HSE12s predicts that neutral V_Zn in monoclinic Cd3ZnS4 (Cc, no. 9) (32-atom cell) has a computed largest spacing between adjacent energy levels near the Fermi level of 1.785 eV, a computed energy gap between occupied and unoccupied states of 0.000 eV, a net spin magnetization integrated over the cell of 2 μ_B and a max. atomic spin moment m_s of 0.382 μ_B.